DFT results

| formula | case | theory | remark | calculated band gap [eV] |
|---|---|---|---|---|
| ilmenite nickel(II) titanate | +4.5% [1-100] uniaxial strain | HSE | not the ground state | 4.05 |